Computed values

Q: What does DFT (PBE) give for trigonal potassium sodium chloride K2NaCl3 (P-3m1, no. 164) (+0.75% isotropic strain within the (0001) plane)?
A: The energy relative to the unstrained cell is -0.053 meV/atom and the mean in-plane stress, positive in tension is 0.210 GPa.

Q: What does PET-OMat-S (machine-learned potential) give for tetragonal Mn2NiZn intermetallic (P4/mmm, no. 123) (uniaxially strained by +2% along [100], zero transverse strain)?
A: The energy relative to the unstrained cell is 2.428 meV/atom and the uniaxial stress, positive in tension is 2.796 GPa.

Task: estimate the SevenNet-0+D3(BJ) (machine-learned potential) result for monoclinic In3Ga3S2Se4 (Cm, no. 8) (-3% uniaxial strain parallel to [100]).
Answer: energy relative to the unstrained cell 2.861 meV/atom and uniaxial stress, positive in tension -1.214 GPa

Q: What does SevenNet-0 (machine-learned potential) give for Ga4AlAs5 (Imm2) (-0.75% uniaxial strain along [100])?
A: The energy relative to the unstrained cell is 0.313 meV/atom and the uniaxial stress, positive in tension is -0.571 GPa.

Task: estimate the PET-OMAD-S (machine-learned potential) result for monoclinic In4BP5 (Cm, no. 8) (+1% isotropic strain within the (001) plane).
Answer: energy relative to the unstrained cell 1.722 meV/atom and mean in-plane stress, positive in tension 1.221 GPa

Q: What does MACE-MPA-0 (machine-learned potential) give for trigonal Ga2AlPAs2 (P3m1, no. 156) (under biaxial strain of +1.5% in the (11-20) plane, other dimensions fixed)?
A: The energy relative to the unstrained cell is 5.528 meV/atom and the mean in-plane stress, positive in tension is 2.521 GPa.

Task: estimate the GFN1-xTB (tight binding) result for orthorhombic SnGeSi (Imm2, no. 44) (+1.6% isotropic strain within the (100) plane).
Answer: energy relative to the unstrained cell 4.621 meV/atom and mean in-plane stress, positive in tension 1.628 GPa

Q: What does DFT-LDA give for orthorhombic Sn4SSe2Te (Pmm2, no. 25) (+2% isotropic strain within the (001) plane)?
A: The energy relative to the unstrained cell is 6.933 meV/atom and the mean in-plane stress, positive in tension is 2.014 GPa.

Task: estimate the DFT (PBEsol) result for rhombohedral lithium tantalum niobium oxide Li2TaNbO6 (R-3, no. 148) (-3% isotropic strain within the (0001) plane).
Answer: energy relative to the unstrained cell 16.14 meV/atom and mean in-plane stress, positive in tension -8.000 GPa

Task: estimate the DFT (PBEsol) result for orthorhombic barium strontium titanium oxide BaSrTi2O6 (Pmm2, no. 25) (uniaxially strained by +2.25% along [100], zero transverse strain).
Answer: energy relative to the unstrained cell 5.397 meV/atom and uniaxial stress, positive in tension 6.379 GPa

Q: What does SevenNet-0 (machine-learned potential) give for MnCu2 (Pnma) (+4.5% uniaxial strain along [100], other dimensions held) (remark: doubtful: it relaxed to a cell whose proportions differ from the given one's by over 8%)?
A: The energy relative to the unstrained cell is 10.40 meV/atom and the uniaxial stress, positive in tension is 5.285 GPa.

Q: What does DFT (PBE) give for cubic barium tin lead oxide Ba2SnPbO6 (Fm-3m, no. 225) (under biaxial strain of +2% in the (001) plane, other dimensions fixed)?
A: The energy relative to the unstrained cell is 9.424 meV/atom and the mean in-plane stress, positive in tension is 4.957 GPa.

Task: estimate the PET-OMat-S (machine-learned potential) result for hexagonal Li8GeO6 (P6_3cm, no. 185) (-0.5% uniaxial strain parallel to [1-100]).
Answer: energy relative to the unstrained cell 0.089 meV/atom and uniaxial stress, positive in tension -0.602 GPa

Q: What does r2SCAN meta-GGA give for monoclinic MgZnSiO4 (C2/m, no. 12) (uniaxially strained by -3% along [010], zero transverse strain)?
A: The energy relative to the unstrained cell is 6.549 meV/atom and the uniaxial stress, positive in tension is -6.664 GPa.

Task: estimate the rigid-ion Morse (force field) result for ilmenite-type MgSnO3 (R-3, no. 148) (-0.5% isotropic strain within the (0001) plane).
Answer: energy relative to the unstrained cell 0.613 meV/atom and mean in-plane stress, positive in tension -1.755 GPa

Task: estimate the DFT-LDA result for h-BN (P63/mmc) (+0.8% uniaxial strain along [11-20]).
Answer: energy relative to the unstrained cell 1.488 meV/atom and uniaxial stress, positive in tension 6.943 GPa

Q: What does GFN1-xTB (tight binding) give for Ti (P6/mmm) (-0.5% uniaxial strain along [11-20])?
A: The energy relative to the unstrained cell is 0.103 meV/atom and the uniaxial stress, positive in tension is -0.825 GPa.

Q: What does PET-OMat-S+D3(BJ) (machine-learned potential) give for rhombohedral Cu3TaTe3Se (R3m, no. 160) (+2.4% isotropic strain within the (10-10) plane)?
A: The energy relative to the unstrained cell is 5.842 meV/atom and the mean in-plane stress, positive in tension is 1.510 GPa.

Q: What does r2SCAN meta-GGA give for orthorhombic calcium cobalt oxide CaCo2O4 (Pnma, no. 62) (-1% uniaxial strain parallel to [100])?
A: The energy relative to the unstrained cell is 0.998 meV/atom and the uniaxial stress, positive in tension is -3.151 GPa.

Q: What does PET-OMAD-S (machine-learned potential) give for Hf3ZrO8 (P-4m2) (+1% biaxial strain in the (110) plane)?
A: The energy relative to the unstrained cell is 2.717 meV/atom and the mean in-plane stress, positive in tension is 3.860 GPa.

Q: What does MACE-MPA-0 (machine-learned potential) give for hexagonal potassium silver sulfide K5AgS3 (P-62m, no. 189) (under biaxial strain of +3% in the (0001) plane, other dimensions fixed)?
A: The energy relative to the unstrained cell is 9.461 meV/atom and the mean in-plane stress, positive in tension is 1.329 GPa.

Q: What does MACE-MPA-0+D3(BJ) (machine-learned potential) give for monoclinic Ga2Al2PSb3 (Pm, no. 6) (+2.25% isotropic strain within the (001) plane)?
A: The energy relative to the unstrained cell is 9.326 meV/atom and the mean in-plane stress, positive in tension is 2.440 GPa.

Q: What does DFT (PBE) give for GeSi3 (P3m1) (-3% biaxial strain in the (0001) plane)?
A: The energy relative to the unstrained cell is 26.03 meV/atom and the mean in-plane stress, positive in tension is -6.831 GPa.

Task: estimate the PBEsol+D3 result for orthorhombic MgGa2GeN4 (Pmm2, no. 25) (+2% isotropic strain within the (001) plane).
Answer: energy relative to the unstrained cell 5.405 meV/atom and mean in-plane stress, positive in tension 3.608 GPa

Task: estimate the MACE-MPA-0 (machine-learned potential) result for rhombohedral titanium bismuth aluminum oxide TiBiAl2O6 (R3, no. 146) (+3% [11-20]/[1-100] shear strain).
Answer: energy relative to the unstrained cell 2.246 meV/atom and shear stress 2.247 GPa

Q: What does DFT (PBEsol) give for a two-dimensional (2D) nanosheet of indium sulfide InS (biaxial in-plane strain ε = +1.6%)?
A: The energy relative to the unstrained cell is 3.153 meV/atom and the mean in-plane stress, positive in tension is 1.238 N/m.

Q: What does DFT (PBE) give for monoclinic ordered W0.5Mo0.5O3 (Pc, no. 7) (+3.6% [001]/[010] shear strain)?
A: The energy relative to the unstrained cell is 2.030 meV/atom and the shear stress is 1.210 GPa.

Task: estimate the PET-OMAD-S (machine-learned potential) result for monoclinic palladium platinum cobalt oxide PdPtCo2O4 (C2/m, no. 12) (-3% isotropic strain within the (100) plane).
Answer: energy relative to the unstrained cell 24.01 meV/atom and mean in-plane stress, positive in tension -13.64 GPa

Q: What does SevenNet-l3i5 (machine-learned potential) give for trigonal MgCo6Si4Ge2 (P3m1, no. 156) (under biaxial strain of +2% in the (0001) plane, other dimensions fixed)?
A: The energy relative to the unstrained cell is 11.03 meV/atom and the mean in-plane stress, positive in tension is 6.777 GPa.

Q: What does DFT (PBE) give for ScIn3O6 (R3) (+1.6% biaxial strain in the (0001) plane, other dimensions held)?
A: The energy relative to the unstrained cell is 7.698 meV/atom and the mean in-plane stress, positive in tension is 6.026 GPa.

Task: estimate the rigid-ion Morse (force field) result for rutile GeO2 (P42/mnm) (-1% biaxial strain in the (001) plane).
Answer: energy relative to the unstrained cell 3.068 meV/atom and mean in-plane stress, positive in tension -5.321 GPa

Task: estimate the GFN1-xTB (tight binding) result for rhombohedral ordered GaAs0.8Sb0.2 (R3m, no. 160) (-3% isotropic strain within the (10-10) plane).
Answer: energy relative to the unstrained cell 15.31 meV/atom and mean in-plane stress, positive in tension -3.371 GPa